Computed values

| Compound | Space group | System | Method | Result |
|---|---|---|---|---|
| MgFe₆Ge₄ | #166 | (0001) surface plane, 19.5 Å thin film | PBEsol+DMFT | max. long-lived d moment (PM state) 1.938 μB; largest instantaneous d-shell moment m_inst 2.432 μB; quasiparticle mass enhancement 4.062 |
| CoNi₂Al₂ | - | thin (001)-oriented layer, thickness ≈ 7 Å, indices referred to the ordered cell | PBEsol+DMFT | max. long-lived d moment (PM state) 0.182 μB; largest instantaneous d-shell moment m_inst 1.320 μB; quasiparticle mass enhancement 1.567 |
| NaRhSe2 | R-3m | Cr substituting for Rh, 1 in 7 | PBEsol+DMFT | max. long-lived d moment (PM state) 3.218 μB; largest instantaneous d-shell moment m_inst 3.411 μB |
| CoPt₄Ni₄ | #139 | - | PBEsol+DMFT | max. long-lived d moment (PM state) 1.344 μB; largest instantaneous d-shell moment m_inst 1.806 μB; quasiparticle mass enhancement 2.200 |